{"formula": "Li₃BiS₄", "sg": "I4̄2m", "xc": "PET-OMAD-S (machine-learned potential)", "remark": "without LO-TO splitting", "highest optical phonon frequency at Γ [cm⁻¹]": 394}